Computed values

Task: estimate the r2SCAN+U result for AlWO4 (C2/m).
Answer: shear modulus 153 GPa and Young's modulus 385 GPa

Task: estimate the r²SCAN result for FeSiB (Cmcm, no. 63).
Answer: shear modulus 89 GPa and Young's modulus 225 GPa

Task: estimate the r2SCAN+rVV10 result for Sn4Sb2P (R-3m, no. 166).
Answer: shear modulus 35 GPa and Young's modulus 85 GPa

Q: What does r²SCAN give for La3PbO (Pm-3m, no. 221)?
A: The shear modulus is 35 GPa and the Young's modulus is 91 GPa.